Computed values

Within hybrid DFT (HSE06), the C–S complex (CO–SO) in monoclinic HfO2 (remark: C_O–S_O(+4) may not be converged; a level of C_O–S_O may be missing) is found to have a binding energy (positive if they attract) (C_O(+4) + S_O(0) → C_O–S_O(+4)) of 1.29 eV.